Computed values

compound, case, functional, distance from Mg to N (the 3 nearest N) [Å], stretching force constant between Mg and N (the 3 nearest N) [eV/Å²], distance from Mg to N (the 4th nearest N) [Å], stretching force constant between Mg and N (the 4th nearest N) [eV/Å²]
wurtzite gallium nitride, "Mg replacing Ga, charge -1", r²SCAN, 2.03, 6.5, 2.05, 5.9